formula  system  functional  remark  quadrupole coupling C_Q of ⁷¹Ga [MHz]
InGaZnO₄ (amorphous)  Ga atom (bonded to 4 O; to 6 O without the defect; 2.38 Å from the defect) at an O vacancy (charge +2; the missing O was bonded to 2 In and 1 Ga; nearest metals Ga at 2.4 Å, In at 2.5 Å, In at 2.5 Å, Ga at 3.0 Å and Zn at 3.1 Å)  LAK on r2SCAN geometries  such values missed their lab check; a learned potential made the glass  -21.2